Simulation summary

crystal	case	method	remark	shortest distance across the vacancy, Ta-Ta [Å]
N vacancy in a TaN(001)–a-SiO2–TaN(001) sandwich containing 4.0 surplus O atoms per nm²	electrode site coordinated to 6 Ta, 4.4 Å in from interface 1, density per area 8.0×10¹³ cm⁻²	DFT-r2SCAN	one site in one model	2.84